{"formula": "CaCdC2O6", "sg": "R-3", "case": "on the lattice of CaMgC2O6", "xc": "HSE06@PBE", "calculated band gap [eV]": 6.10}
{"formula": "AlIn2P2As", "sg": "I-4m2, No. 119", "xc": "mBJ", "calculated band gap [eV]": 1.77}
{"formula": "alpha-magnesium dihydride", "sg": "P4_2/mnm, No. 136", "case": "+1% axial strain in the [110] direction", "xc": "SCAN", "calculated band gap [eV]": 4.31}
{"formula": "ordered Si0.5Ge0.25Sn0.25", "sg": "P-4m2, No. 115", "case": "-1% (001) biaxial strain", "xc": "B3PW91", "calculated band gap [eV]": 1.25}
{"formula": "ordered HgSe0.5S0.5", "sg": "P-4m2, No. 115", "xc": "GGA-PBEsol", "calculated band gap [eV]": 0.00}
{"formula": "D022 TiAl3", "sg": "I4/mmm", "xc": "revPBE", "calculated band gap [eV]": 0.00, "expt.": "TiAl3 (phase not stated): band gap 0 eV (metallic, no gap)"}
{"formula": "cubic cadmium(II) fluoride", "case": "-3% axial strain in the [001] direction", "xc": "GW (G0W0 from PBE)", "calculated band gap [eV]": 5.47, "expt.": "unstrained CdF2 (Fm-3m): band gap 8.0 eV (approximate)"}
{"formula": "InZrN2", "sg": "P4/nmm, No. 129", "case": "2/2 superlattice", "xc": "GGA-PBE", "calculated band gap [eV]": 0.00}